DFT results

monoclinic zirconium dioxide, complex formed by the O vacancy and a substitutional Nb impurity at the Zr site, charge 0, spin 1/2, on the O site with 4 Zr at a mean 2.21 Å, about C1 symmetry, nucleus: Zr with 6 O at 2.03 to 2.31 Å, 3.35 Å from the atom with the most spin
functional: HSE
remark: hardly checked against measurements for such a metal; the isotropic part is numerically unsure by about 3 MHz; the isotropic part lacks core polarization
zirconium-91 principal hyperfine coupling (smallest in magnitude): 6.65 MHz
intermediate-magnitude principal value of the ⁹¹Zr hyperfine tensor: 7.45 MHz
largest-magnitude principal value of the ⁹¹Zr hyperfine tensor: 11.8 MHz